First-principles data

With PET-MAD-S 1.6 (machine-learned potential), we obtain for Sc4CuAu3Ga4 (Pm) a polycrystalline transverse sound velocity of 2.122 km s⁻¹ and a ΘD (elastic) of 271.0 K.